DFT results

Q: What does r²SCAN give for tetragonal Au₃Ge (I4/mmm)?
A: The density of states within about 0.2 eV of the Fermi level is 0.255 states/eV per atom, the mean Fermi velocity is 9.465 10⁵ m/s and the energy relative to the Pmmn structure is 13.81 meV/atom.

Task: estimate the HSE result for monoclinic MnCr₂Co₃ (C2/m) (lattice parameters set to MnPt₂Co₃ values).
Answer: density of states within about 0.2 eV of the Fermi level 0.497 states/eV per atom, spin polarisation near the Fermi level 4.10 % and largest spin moment on one atom 4.075 μB

Task: estimate the HSE result for tetragonal MnRu₂PdCo₂ (P4mm) (lattice parameters set to MnFe₂PdCo₂ values).
Answer: density of states within about 0.2 eV of the Fermi level 0.341 states/eV per atom, spin polarisation near the Fermi level -25.52 % and largest spin moment on one atom 3.833 μB

Q: What does vdW-DF3-opt2 give for rhombohedral Ti₃MoB₄ (R3̄m) (lattice parameters set to Ti₃CrB₄ values)?
A: The density of states within about 0.2 eV of the Fermi level is 0.379 states/eV per atom.

Task: estimate the vdW-DF3-opt2 result for tetragonal Pd₅GeP (P4/mmm).
Answer: density of states within about 0.2 eV of the Fermi level 0.444 states/eV per atom

Task: estimate the LDA result for trigonal calcium disulphide (CaS₂) (P3̄m1).
Answer: density of states within about 0.2 eV of the Fermi level 1.151 states/eV per atom and mean Fermi velocity 2.520 10⁵ m/s

Q: What does HSE give for tetragonal Ta₂Ru₄NiPt (P4/mmm)?
A: The density of states within about 0.2 eV of the Fermi level is 0.439 states/eV per atom.

Q: What does rev-vdW-DF2 give for tetragonal Nb₄Ag (I4/m)?
A: The density of states within about 0.2 eV of the Fermi level is 0.923 states/eV per atom.